amorphous SiO2 with 4.1 OH/nm², reaction O-[C4H12NSi]* + Hf(MeCp)2Me(OMe) → O-Hf(MeCp)2(OMe)* + [C4H12NSi]Me (Hf(MeCp)2Me(OMe) = methoxo(methyl)bis(methylcyclopentadienyl)hafnium) at a full inhibitor layer of bis(dimethylamino)dimethylsilane (bound by SiMe2(NMe2)2 + H* → SiC4H12N* + C2H7N; 2.1 per nm²), less one molecule per cell,, surface cell area 1.45 nm², p = 10 Pa; transition-state theory on ωB97M-V//r2SCAN+rVV10 (remark: not checked against measurements; a higher saddle may lie on the way; from a constrained structure, not a true saddle; one patch of a glass that a learned potential made; the reference layer relaxed to a lower form; the slab has a lower form; with estimated vibrations); log10 of the surface reaction rate constant relative to the adsorbed state, k in s⁻¹, T = 250 °C: -17.1
the gas-phase dissociative electron attachment e⁻ + MoFCl5 → MoFCl4⁻ + Cl; ωB97M-V//ωB97X-D3(BJ) (remark: not checked against measurements; far from the other functionals); 0 K thermochemical limit for the reaction: -3.25 eV
conversion of adsorbed Al(C2H5)3I and adsorbed TiI3 into adsorbed Al(C2H5)2I and adsorbed Ti(C2H5)I3 on Al-terminated Al3Ti(110); optB88-vdW//rev-vdW-DF2 (remark: this method puts whole depositions too far uphill); reaction energy for separately adsorbed reactants and products: -0.26 eV
monoclinic hafnia, W–vacancy defect pair (W(Hf)–V(Hf)), lowest-energy configuration for each charge state; DD-r2SCAN (remark: the supercell may bias an open shell's anisotropy; not checked against measurements); minimum principal component of the elastic dipole tensor, charge state -3, Fermi level at the valence band maximum (positive for expansion): -2.6 eV; elastic dipole tensor, middle principal component, q = -3, EF at VBM, positive if the defect expands the lattice: -1.5 eV; highest principal component of the elastic dipole tensor, P_max (charge state -3, Fermi level at the valence band maximum, positive for expansion of the host): 13.3 eV
reactant complex of the gas-phase reaction Hf(CH3O)3Cp + C6H5OH → Hf(OC6H5)(CH3O)3 + CpH, singlet; second reactant: a molecular model of a phenolic hydroxyl; surface modeled: an oxidised carbon mask, or a resist; ωB97X-D3(BJ); d(Hf–C) for the bond broken by the reaction: 2.51 Å; Mayer bond order of the Hf–C bond broken in the reaction: 1.61; d(H–O) for the bond broken by the reaction: 0.98 Å; Mayer bond order of the H–O bond broken in the reaction: 0.92; Hf–O distance (bond formed in the reaction): 3.87 Å; Mayer bond order (MBO) of the Hf–O bond created during the reaction: 0.03
amorphous phase of In-Ga-Zn-O with 2:2:1 cation stoichiometry, Ga atom (bonded to 4 O at 1.80 to 1.88 Å), melt-quench model no. 7, without defects; LAK on r2SCAN geometries (remark: such values missed their lab check; a learned potential made the glass); quadrupole interaction constant C_Q of the ⁷¹Ga nucleus: -17.9 MHz
HZO [#7], Y substituting for Hf, chemically ordered alloy, most stable configuration at every charge state; DD-r2SCAN (remark: not checked against measurements); relaxation volume at charge -1, Fermi level at the top of the valence band: 7.4 Å^3; relaxation volume (charge state -1, electron reservoir at the CBM): 5.2 Å^3; ∂E^f/∂ε_biax, (001) plane, tensile ε > 0, q = -1, EF = VBM: -134 meV/%; linear coefficient of E_f(ε) for uniaxial stress in the [100] direction, ε > 0 in tension, charge state -1, εF at the VBM: -15 meV/%
amorphous TiO2 with 4.1 OH/nm², reaction C3H9OSi* + H2 → C3H10OSi + H* at a full inhibitor layer of (dimethylamino)trimethylsilane (bound by SiMe3(NMe2) + H* → SiC3H9* + C2H7N; 3.4 per nm²), surface cell area 1.46 nm², p = 10 Pa; transition-state theory on optB88-vdW//r2SCAN+rVV10 (remark: r2SCAN+rVV10 missed its lab check on layers' densities and losses; one patch of a glass that a learned potential made); lg(r_net / s⁻¹) per site, competing pathways excluded, T = 150 °C: -20.7; lg(r_net / s⁻¹) per site, competing pathways excluded, T = 250 °C: -15.3; lg(r_net / s⁻¹) per site, competing pathways excluded, T = 350 °C: -11.9; lg(r_net / s⁻¹) per site, competing pathways excluded, T = 450 °C: -9.7
isolated neutral Rb–Sn atom pair, lowest electronic state found, relative to the separated-atom limit; scalar-relativistic Hartree-Fock (remark: not checked against measurements); V(r = 0.3 Å): 10925.0 eV; V(r = 0.35 Å): 7477.5 eV; V(r = 0.4 Å): 5236.1 eV; V(r = 0.45 Å): 3700.9 eV; V(r = 0.5 Å): 2704.1 eV; V(r = 0.6 Å): 1558.8 eV
clean Cu(111), tetrakis(tert-butoxo)hafnium adsorbed on a full inhibitor layer of 3-hexyne (bound by hexyne → C6H9* + ½ H2; 2.7 per nm²), surface cell area 1.48 nm², p = 10 Pa; transition-state theory on r2SCAN+rVV10 (remark: not checked against measurements; the inhibitors move aside, over an unknown barrier; with estimated vibrations); log10 of the equilibrium site occupancy (fraction of sites) by the intact molecule at 250 °C, neglecting reactions: -7.8
gaseous Ti(iPr)(OMe)3, name: isopropyltrimethoxotitanium; r2SCAN-D4//ωB97X-D3(BJ) (remark: not checked against measurements); vertical ionisation energy (VIE): 7.76 eV; adiabatic IP: 6.99 eV; AEA: -0.01 eV; anion VDE: 0.67 eV
gas-phase ligand-exchange reaction WCl6 + Al(CH3)3 → W(CH3)Cl5 + Al(CH3)2Cl; ωB97X-D3(BJ); entropy of reaction at 298 K and 1 bar: 27.3 J/(mol K); ΣZPE(products) − ΣZPE(reactants): 5.5 kJ mol⁻¹
gas-phase dissociation MgCpBr⁻ → MgBr + Cp⁻; ωB97M-V//ωB97X-D3(BJ) (remark: not checked against measurements); energy of dissociation at 0 K: 2.12 eV
4H-silicon carbide, Be substituting for C, 4H polytype, quasicubic carbon site, -2 charge state, without phonon-electron scattering, orientational average; HSE06 (partly with r2SCAN force constants) + T-matrix and Boltzmann transport (remark: the same calculation in r2SCAN missed its lab check on dopants that give free carriers; the defect's scattering is probably a little low; the change in the bonds probably reaches beyond the atoms calculated); lattice thermal conductivity κL (300 K, 1e17 defects/cm³): 471 W m⁻¹ K⁻¹; lattice thermal conductivity (LTC) with 1 × 10^18 defects/cm^3 at T = 300 K: 466 W m⁻¹ K⁻¹; κL at 300 K with 1 × 10¹⁹ defects/cm³: 429 W m⁻¹ K⁻¹; lattice thermal conductivity at 300 K for a defect concentration of 1 × 10²⁰ cm⁻³: 290 W m⁻¹ K⁻¹; lattice thermal conductivity (LTC) with 1 × 10^21 defects/cm^3 at T = 300 K: 131 W m⁻¹ K⁻¹
the reaction SiCl2OH* → SiCl2* + OH* on Si-terminated tetragonal WSi2(112); r2SCAN+rVV10//rev-vdW-DF2 (remark: the same calculation in rev-vdW-DF2 missed its lab check; no saddle, as the path falls straight to the products); barrier along the proposed path, relative to the adsorbed reactant: 0.04 eV
gaseous Ru(C2H4)(CO)4, name: tetracarbonyl(ethylene)ruthenium; binary-encounter-Bethe (BEB) theory on Hartree-Fock orbitals with an ωB97M-V threshold (remark: not checked against measurements; Hartree-Fock's electronic state may differ from DFT's); ionization rate constant Kiz for Maxwellian electrons at Te = 2 eV: 5.2e-16 m³/s; ionization rate constant Kiz for Maxwellian electrons at Te = 3 eV: 3.6e-15 m³/s; ionization rate constant Kiz for Maxwellian electrons at Te = 5 eV: 2.2e-14 m³/s; ionization rate constant Kiz for Maxwellian electrons at Te = 10 eV: 1.2e-13 m³/s